Computed values

DFT-PBEsol run on CuYSi (P-62m) finished: electronic density of states near the Fermi level (within about 0.2 eV) = 0.161 states/eV per atom, Voigt–Reuss–Hill shear modulus = 63.01 GPa, polycrystalline Young's modulus (Hill) = 157.6 GPa, elastic stiffness c11 = 162.1 GPa, elastic stiffness c12 = 67.94 GPa, elastic stiffness c13 = 73.69 GPa